monoclinic Ca2ScTaO6 (No. 14), (111) slab by r2SCAN meta-GGA => surface energy 1.4 J/m²
tetragonal YPt7Al2 (No. 139), (116) slab by r2SCAN+rVV10 => surface energy 2.0 J/m²
orthorhombic Nb2B3 (No. 63), (170) slab by r2SCAN meta-GGA => surface energy 2.7 J/m²
LuInO3 (P63cm), (11-20) surface by r2SCAN meta-GGA => surface energy 1.0 J/m²
orthorhombic ThMnCo4 (No. 65), (201) slab by r2SCAN meta-GGA (remark: perhaps lowered by a distortion) => surface energy 1.9 J/m²
monoclinic Y4CoCu3 (No. 6), (210) slab by r2SCAN meta-GGA => surface energy 1.2 J/m²
rhombohedral LiRuO3 (No. 161), (10-11) slab by r2SCAN meta-GGA (remark: may be polar) => surface energy 1.2 J/m²
naumannite (Ag2Se), (101) slab by r2SCAN meta-GGA => surface energy 0.3 J/m²
hexagonal Y10Ga3Bi3 (No. 189), (10-12) slab by r2SCAN meta-GGA => surface energy 1.0 J/m²
hexagonal AlB2 (No. 191), (0001) slab by r2SCAN meta-GGA => surface energy 1.0 J/m²
diopside (CaMgSi2O6) (C2/c), (010) surface by r2SCAN meta-GGA => surface energy 1.1 J/m²
tetragonal As2O5 (No. 92), (100) slab by r2SCAN+rVV10 => surface energy 0.9 J/m²
orthorhombic CdBeSe2 (No. 33), (110) slab by r2SCAN+rVV10 => surface energy 0.5 J/m²
ZrZn (Pm-3m), (210) surface by r2SCAN meta-GGA => surface energy 2.0 J/m²
orthorhombic Ba2Sr3Pd (No. 63), (021) slab by DFT (PBEsol) => surface energy 0.4 J/m²
tetragonal Co4Be3B (No. 123), (001) slab by DFT (PBEsol) => surface energy 3.0 J/m²
cubic Mo (No. 229), (111) slab by r2SCAN meta-GGA => surface energy 3.2 J/m² [measured: Mo (bcc, Im-3m): mean surface energy 2.2 J/m²]
monoclinic AgGe3Te4 (No. 6), (10-1) slab by r2SCAN meta-GGA => surface energy 0.2 J/m²
LuTiTaO6 (P21/c), (120) surface by r2SCAN meta-GGA => surface energy 1.3 J/m²
orthorhombic Y3Rh3Ga8 (No. 71), (011) slab by r2SCAN meta-GGA => surface energy 1.4 J/m²
tetragonal HoSe2 (No. 129), (110) slab by r2SCAN+rVV10 => surface energy 0.7 J/m²
hcp Ru, (10-10) slab by r2SCAN meta-GGA => surface energy 3.2 J/m²
orthorhombic Li2CdI4 (No. 62), (121) slab by r2SCAN+rVV10 => surface energy 0.2 J/m²
YSb3Se6 (P21/m), (20-1) surface by r2SCAN+rVV10 (remark: perhaps lowered by a distortion) => surface energy 0.4 J/m²
wurtzite-stannite Cu2CdSnS4, (010) slab by r2SCAN+rVV10 => surface energy 0.4 J/m²
tetragonal Ru2Al3 (No. 139), (001) slab by r2SCAN meta-GGA => surface energy 1.3 J/m²
monoclinic Ba4Ce2In2O11 (No. 6), (11-1) slab by r2SCAN meta-GGA (remark: may be polar) => surface energy 0.9 J/m²
Bi3GaO6 (Cmc21), (130) surface by r2SCAN meta-GGA => surface energy 0.4 J/m²
cubic NaIn5S8 (No. 216), (100) slab by r2SCAN+rVV10 (remark: may be polar) => surface energy 0.5 J/m²
YbNi4Cd (F-43m), (311) surface by r2SCAN meta-GGA => surface energy 1.7 J/m²
Lu3AlO6 (R-3), (12-32) surface by r2SCAN meta-GGA => surface energy 1.6 J/m²
rhombohedral Y2Ni3Ir (No. 166), (02-21) slab, spin polarisation off by DFT (PBEsol) => surface energy 1.8 J/m²